crystal & case & method & remark & result \\
\hline
interstitially incorporated O close to where an amorphous Al₂O₃ film meets bixbyite-phase In₂O₃(001) & 0.0 Å into the amorphous Al2O3 from interface 2, bonded to 2 Al + 1 O at charge +2, bonded to 4 In at charge -2 & HSE06 hybrid DFT & one site in one model; a metastable level; the defect moves or rebonds away from this site; its depth differs with its charge; this method missed its lab check & transition level above valence band of bixbyite In2O3 (-1/-2) 2.13 eV; transition level below conduction band of bixbyite In2O3 (-1/-2) 0.48 eV; transition level above valence band of amorphous Al2O3 (-1/-2) 1.66 eV; transition level below conduction band of amorphous Al2O3 (-1/-2) 3.78 eV \\
amorphous HfO2 on amorphous InGaZnO4 & In atom (bonded to 5 O at 2.03 to 2.26 Å; 3.2 Å from the defect's centre; 0.2 Å into the amorphous InGaZnO4 from the interface) at an O vacancy (charge +2; 1.9 Å into the amorphous HfO2 from the interface) in a stack & PBEsol ΔSCF on HSE06 geometries & atoms' shifts narrowly missed their lab check; one small model of the interface; includes a wider rearrangement of the stack; atoms move off their sites; the defect has rebonded away from its first site & core-level In 3d binding-energy shift (relative to the same atom without the defect) 0.10 eV; initial-state part of the In 3d shift (relative to the same atom without the defect) 0.09 eV; final-state (screening) part of the In 3d shift (relative to the same atom without the defect) 0.01 eV \\
(101)-oriented alpha-cristobalite SiO₂ with a silanol number of 4.9 OH/nm2 (all single silanols) & reaction O-SiH3* + H2Se → O-SiH2(SeH)* + H2 (co-reactant's ligand exchange; following O-H* + SiH3(NiPr2) → O-SiH3* + HNiPr2; the grafted Si is bonded to one O of the surface), cell area 1.63 nm² & transition-state theory on HSE06-D3(BJ)//r2SCAN+rVV10 & r2SCAN+rVV10 missed its lab check on barriers & log10 of the rate constant of crossing the barrier in s⁻¹ (from the adsorbed state, 300 °C) -3.9; log10 of the rate constant of crossing the barrier in s⁻¹ (from the adsorbed state, 400 °C) -1.8 \\
LiF (100) surface & reaction Li* + F* + THF(g) → Li vacancy + LiF(THF)(g) at a top Li atom (originally bonded to 5 F), 1.18 nm² supercell & RPBE//r2SCAN+rVV10 & not checked against measurements & overall reaction energy per atom removed 2.52 eV \\
amorphous In-Ga-Zn oxide (In:Ga:Zn = 1:2:1) & Zn atom (neighbours O at 1.94, 1.95, 1.96 and 2.06 Å; nearest metal Ga at 2.98 Å), defect-free, quenched sample 7 & HSE06 ΔSCF on r2SCAN geometries & not checked against measurements; a learned potential made the glass & core-level Zn 2p binding-energy shift (relative to its element's mean in the defect-free film) -0.11 eV \\
gaseous MnH(CO) & name: carbonylhydridomanganese & r2SCAN-D4//ωB97X-D3(BJ) & not checked against measurements; this method's vertical and adiabatic electronic energies are in an impossible order, so at least one is poor & vertical electron affinity 0.74 eV; adiabatic electron affinity 0.65 eV \\
amorphous InGaZnO_x (In/Ga/Zn molar ratio 2/1/3) & O atom (bonded to 2 In and 1 Zn; 3.46 Å from the defect) at an O vacancy holding two H (charge +2; as one H on metal and a hydroxyl; the missing O was bonded to 1 Ga and 3 Zn; nearest metals Zn at 1.9 Å, Zn at 2.0 Å, Zn at 2.3 Å, Ga at 3.1 Å and Zn at 3.4 Å) & r2SCAN meta-GGA & not checked against measurements; a learned potential made the glass; without the cell's charged background, about 0.2 eV higher per unit of positive charge; with the core hole its sign may differ & initial-state O 1s binding-energy shift (relative to its element's mean in the defect-free film) -0.09 eV; initial-state O 1s binding-energy shift (relative to the same atom without the defect) 0.40 eV \\
clean Co(0001) surface & surface Co atom (bonded to 9 Co, and to W of the adsorbate; 0.2 Å below the adsorbate-free surface's top heavy atom) beside intact adsorbed WF6, adsorption density 1.19 nm⁻² & RPBE ΔSCF on r2SCAN+rVV10 geometries & its lab check passed, but had no case like this; partly dissociated, with a bond stretched by over 18%; about the mean of a spin-split line & core-level Co 2p3/2 binding-energy shift (relative to the substrate's own line) 0.05 eV \\
O vacancy near the interface of orthorhombic HfO₂(100) on amorphous Al₂O₃ & 5.9 Å into the orthorhombic HfO2 from interface 1, at a site bonded to 3 Hf, Fermi level at the VBM of orthorhombic HfO2, against O2 molecules & r2SCAN meta-GGA & one site in one model; the defect moves or rebonds away from this site; not checked against measurements & formation energy (charge +2) -1.06 eV \\
W_Si substitutional defect at the (101) twin boundary in MnP-type NiSi & areal solute density 1/1.01 nm⁻² & GGA-PBEsol & not checked against measurements; the fracture surfaces are metastable; may depend strongly on the coverage & Rice-Wang change in the work of separation per solute atom (negative if embrittling) (solute left where the cleavage finds it) 0.33 eV \\
oxygen vacancy with added nitrogen near the interface between Si₄O₅N₂ and (001) silicon & 0.3 angstroms inside the Si₄O₅N₂ (amorphous) from interface 1 & r2SCAN meta-GGA & one site in one model; the same calculation in HSE06 missed its lab check & transition level above valence band of Si (0/-1) 0.00 eV \\
gaseous AlCl(OH)2 & name: chlorodihydroxoaluminium & binary-encounter-Bethe (BEB) theory on G0W0 levels//ωB97X-D3(BJ) & not checked against measurements & electron-impact ionization rate coefficient (Maxwellian electrons, kT = 2 eV) 1.2e-16 m³/s; electron-impact ionization rate coefficient (Maxwellian electrons, kT = 3 eV) 1.3e-15 m³/s; electron-impact ionization rate coefficient (Maxwellian electrons, kT = 5 eV) 1e-14 m³/s; electron-impact ionization rate coefficient (Maxwellian electrons, kT = 10 eV) 6e-14 m³/s \\
CO2 adsorbed on Ir(111) precovered with 7.8 CO per nm² & 1.03 nm² cell & optB88-vdW//rev-vdW-DF2 & the same calculation in rev-vdW-DF2 missed its lab check on clean surfaces & adsorption energy (negative if bound) -0.25 eV; change in adsorption energy from the clean surface (positive if weaker) -0.02 eV \\
transfer of one hydrogen atom from Rh(CH₂CHCH₂)(CO)₂* to the surface, leaving Rh(CH₂CHCH)(CO)₂*, on Al/Rh-terminated RhAl(110) at an initial coverage of 15.8 Al* per nm² & supercell area of 1.01 nm² & optB88-vdW//rev-vdW-DF2 & the same calculation in rev-vdW-DF2 missed its lab check on clean surfaces' barriers; the surface itself rearranges & activation barrier from the adsorbed reactant 1.99 eV; energy of the transition state relative to the gas-phase reactant -0.28 eV \\
reaction Ru(cymene)(chd)* → Ru(chd)* + cymene* on Ru(0001) precovered with 5.0 O per nm² & 1.59 nm² cell, chd: 1,3-cyclohexadiene, cymene: p-cymene & r2SCAN+rVV10//rev-vdW-DF2 & the same calculation in rev-vdW-DF2 missed its lab check on clean surfaces' barriers; the clean surface's value is doubtful; DFT didn't follow the whole path & energy of the transition state less that on the clean surface, both relative to the gas 0.21 eV \\
hydroxylated α-Al₂O₃(0001) surface with 15.3 bridging OH groups per nm² & C atom (in C12H29N3Ta; bonded to 2 H, N and C; one of 4 alike) of the adsorbed product of the step O-H* + Ta(NtBu)(NEt2)3 → O-Ta(NtBu)(NEt2)2* + HNEt2, adsorption density 0.73 nm⁻² & PBEsol ΔSCF on r2SCAN+rVV10 geometries & not checked against measurements; the product may have lower forms & core-level C 1s binding-energy shift (relative to C bonded to 2 H, N and C in gaseous Ta(NtBu)(NEt2)3, a mean over 6 such atoms) -1.58 eV \\